Simulation summary

HSE06 hybrid DFT run on barium titanium vanadium oxide BaTiV2O8 (space group C2/m), neutral vanadium-on-Ti antisite, calculated in a cell of 48 atoms (remark: doubtful) finished: theoretical widest gap near the Fermi level = 2.691 eV
DD-RSH-CAM run on MgZn7O8 (space group Cm), neutral Zn vacancy (site 5 of 7), 32-atom cell (remark: doubtful) finished: theoretical widest gap near the Fermi level = 1.725 eV